N12 run on IrRuCuAl (#216) finished: volume = 13.0 Å³ per atom
DFT (r2SCAN) run on Sc2Se3 (Immm) finished: volume = 24.5 Å³ per atom
N12 run on BaCaCu2Si2 (#164) (remark: doubtful: it relaxed to a cell whose proportions differ from the given one's by over 8%) finished: density of states within about 0.2 eV of the Fermi level = 0.771 states/eV per atom
hybrid DFT (HSE06) run on Hf2PdAl3 (#166), lattice parameters set to Hf2NiAl3 values finished: density of states within about 0.2 eV of the Fermi level = 0.485 states/eV per atom